Computed values

When ZrSiC2 (P3m1) is calculated with r2SCAN0, the calculated smallest direct gap is 2.302 eV.
We ran B3LYP on kesterite copper zinc tin selenide (I-4) ((100) biaxial strain, ε = -0.5%) and found that its calculated smallest direct gap is 1.055 eV. Measurements on unstrained Cu2ZnSnSe4 (kesterite, I-4) find a band gap of 1.0 eV (approximate value).
We ran PBE0 on trigonal silver fulminate (AgNCO) (R-3) (at 4 GPa) and found that its calculated smallest direct gap is 5.137 eV.
We ran HSE06 on IrLiSe2 (R-3m) ((11-20) biaxial strain, ε = +1.5%) and found that its calculated smallest direct gap is 1.859 eV.
We ran DD-RSH-CAM on eitelite MgNa2C2O6 and found that its calculated smallest direct gap is 10.05 eV.
We ran B1WC on ZnBe4Se5 (R3m) and found that its calculated smallest direct gap is 3.919 eV.
We ran HSE06 on Si3Ge2Sn (P3m1) (-2.4% uniaxial strain along [0001]) and found that its calculated smallest direct gap is 0.524 eV, its energy relative to the unstrained cell is 6.785 meV/atom and its uniaxial stress, positive in tension is -3.973 GPa.
We ran DSH on magnesium metastannate (MgSnO3) (P21/m) (uniaxial strain ε = -1.6% along [010]) and found that its calculated smallest direct gap is 6.079 eV.
When SnCuLa3Se7 (P63) ((0001) biaxial strain, ε = +2.4%) is calculated with HSE06, the calculated smallest direct gap is 2.456 eV.
When ZnN6 (C2) is calculated with DD-RSH-CAM, the calculated smallest direct gap is 7.048 eV.
We ran sX-LDA on NaKSe (F-43m) and found that its calculated smallest direct gap is 2.422 eV.
When BiIrZr (F-43m) (using the ZrIrSb cell parameters) is calculated with DD-RSH-CAM, the calculated smallest direct gap is 1.401 eV.